Ba3ZrSn2O9 in P4/mmm, tetragonal was studied in SevenNet-l3i5 (machine-learned potential), where its cell volume per atom equals 14.9 Å^3/atom.

Within PBE+D3(BJ), ordered TlGaS0.75Se1.25 in P3m1, trigonal ((0001) in-plane biaxial strain of -1%) is found to have a cell volume per atom of 25.9 Å^3/atom.

tetragonal BeSO4 (external pressure of 8 GPa) was studied in revPBE, where its calculated E_g^dir equals 8.102 eV.

Within MACE-MPA-0 (machine-learned potential), CoAgCu in Imm2, orthorhombic (external pressure of 3 GPa) is found to have a cell volume per atom of 13.5 Å^3/atom.